Simulation summary

the lithium uranium oxide LiUO3 (No. 167) was studied in DFT-r2SCAN, where its magnetic moment per atom equals 0.2 Bohr magnetons per atom.
intermetallic TiTa4Fe5 (No. 123) (-2.4% biaxial strain in the (001) plane) was studied in DFT-r2SCAN, where its magnetic moment per atom equals 0.4 Bohr magnetons per atom.
intermetallic Zr2IrCo (No. 166) (+1.5% shear strain between [110] and [001]) was studied in DFT-HSE06, where its magnetic moment per atom equals 0.0 Bohr magnetons per atom.
Ge2MnTe4 (No. 166) (+1.5% biaxial strain in the (0001) plane) was studied in mBEEF, where its magnetic moment per atom equals 0.5 Bohr magnetons per atom.
Within DFT-HSE06, MgMnSTe (No. 123) (remark: not the ground state) is found to have a magnetic moment per atom of 1.2 Bohr magnetons per atom.
Within vdW-DF2, intermetallic Ru4IrCo (No. 156) is found to have a magnetic moment per atom of 0.2 Bohr magnetons per atom.
Within DFT-PBEsol, the rhodium iron bismuth oxide RhFeBi2O8 (No. 65) is found to have a magnetic moment per atom of 0.1 Bohr magnetons per atom.
the chromium cobalt germanide CrCo2Ge (No. 123) (+1.6% biaxial strain in the (110) plane, other dimensions held) was studied in DFT-r2SCAN, where its magnetic moment per atom equals 1.0 Bohr magnetons per atom.